Calculated properties

Y4N2Te3 (No. 14) was studied in HSE, where its calculated bandgap energy equals 2.31 eV.
A (10-14) slab of ScRbTe2 (No. 166) was studied in r2SCAN+rVV10, where its γ_surf equals 0.34 J/m².
pyrochlore Ru2Tl2O7 was studied in r²SCAN (remark: the magnetic order is undecided), where its FM stabilisation energy against the most favourable competing order equals -24 meV per magnetic atom.
Within HSE, Rb4Y2ZnHfO8 (Cmce) is found to have a calculated bandgap energy of 4.65 eV.
YLa4ON4 (No. 8) was studied in r2SCAN+rVV10, where its atomic volume equals 17.3 Å³/atom.
Within the study of adsorption in HSE06+D4 (starting from r2SCAN's structures), the (010) surface of Zr3Sn (Cmcm) is found to have an energy of adsorption of hydrogen from D4-corrected HSE06 of -0.34 eV.
Vac_Cu (q = 0) in VCu2CsTe4 (No. 40) was studied in r²SCAN, where its vacancy-induced change in total magnetic moment equals 0.00 Bohr magnetons.
Within r2SCAN+rVV10, Al2Te5 (No. 12) is found to have an interlayer sliding barrier of 2.98 meV Å⁻² and a sliding barrier ΔE_slide (larger value if there are two inequivalent gaps) of 2.98 meV Å⁻².